Bi2WO6 [Pca21], interstitial O, in the growth that favours it most / r2SCAN with HSE06 band edges / formation energy (charge +2, Fermi level at VBM) 0.80 eV / formation energy (charge +1, Fermi level at VBM) 1.57 eV / formation energy (charge 0, Fermi level at VBM) 2.74 eV / formation energy (charge -1, Fermi level at VBM) 4.59 eV / formation energy (charge -2, Fermi level at VBM) 6.11 eV
triclinic SrZnSn(PO$_{4}$)$_{2}$ [P$\bar{1}$], F$_{\mathrm{O}}$, on the 2i (0.17, 0.49, 0.39) site / r2SCAN with HSE06 band edges / number of unpaired electrons (q = +1) 0.00 / number of unpaired electrons (q = 0) 1 / number of unpaired electrons (q = -1) 0.00